| Crystal | Space group | Theory | net magnetic moment μ [Bohr magnetons per atom] |
|---|---|---|---|
| orthorhombic Zr6Cu5Zn | Immm | r²SCAN | 0.36 |
| orthorhombic RbPu2Cl7 | Cmmm | r2SCAN+U | 0.00 |
| Mg3V4(PO4)6 | P-1 | r2SCAN+U | 0.00 |
| monoclinic TiVZn | P21/m | r²SCAN | 0.00 |
| cubic ScMgNiRh | F-43m | r²SCAN | 0.00 |
| monoclinic SrVF4 | C2/c | r2SCAN+U | 0.00 |
| monoclinic AgCrBr4 | P2/m | r2SCAN+U+rVV10 | 0.00 |
| tetragonal HfTi2Sn | P4/mmm | r²SCAN | 0.00 |
| monoclinic Ca4GdO(BO3)3 | Cm | r²SCAN | 0.00 |
| cubic TiMo3N4 | Pm-3m | r²SCAN | 0.06 |
| CuCd2NpO6 | C2/m | r2SCAN+U | 0.00 |
| monoclinic TlMnPaSe4 | P21/m | r2SCAN+rVV10 | 0.00 |
| hexagonal Sc5Sn3Se | P63/mcm | r²SCAN | 0.00 |
| CsCuScBr6 | P1 | r2SCAN+rVV10 | 0.11 |
| tetragonal CaAgZnF6 | P42nm | r²SCAN | 0.00 |
| monoclinic CsLiOs2O8 | C2/m | r²SCAN | 0.00 |
| cubic MnAu7 | Fm-3m | r²SCAN | 0.00 |
| Na3UF7 | Cm | r2SCAN+U | 0.18 |
| tetragonal NiPt6Ga | P4/mmm | r²SCAN | 0.00 |
| tetragonal KEuCu2Te4 | P4mm | r2SCAN+rVV10 | 0.85 |
| hexagonal Ca3RuIn3Sn2 | P-62m | r²SCAN | 0.00 |
| tetragonal ZrMn3Pt12 | P4/mmm | r²SCAN | 0.87 |
| triclinic Cu2PtBr5 | P1 | r2SCAN+rVV10 | 0.00 |
| FeNiSi2 | Cm | r²SCAN | 0.00 |